Computed values

According to r2SCAN+rVV10//rev-vdW-DF2, a layer of adsorbed NH on silicon-terminated TiSi2 (111) with the C54 structure (Strukturbericht) (surface cell area 1.36 nm²) (remark: not checked against measurements; the surface itself rearranges; a forced packing, past saturation) has an average formation energy per adsorbate with respect to NH3 and H2 gases, 16.9 adsorbates/nm² of -0.29 eV.
According to transition-state theory on RPBE with r2SCAN+rVV10's prefactor, an isolated Co adatom on Os(0001) (remark: the same calculation in r2SCAN+rVV10 missed its lab check on barriers) has a site-to-site jump frequency per path along the easiest direction at 25 °C of 2.5e+07 s⁻¹, a site-to-site jump frequency per path along the easiest direction at 100 °C of 2.7e+08 s⁻¹, a site-to-site jump frequency per path along the easiest direction at 250 °C of 3.9e+09 s⁻¹ and a site-to-site jump frequency per path along the easiest direction at 400 °C of 1.7e+10 s⁻¹.